Compound & Symmetry & Method & Mean atomic volume [Å^3/atom] \\
\hline
Mg3ZnS4 & P-43m & CHGNet 0.3.0 (machine-learned potential) & 22.4 \\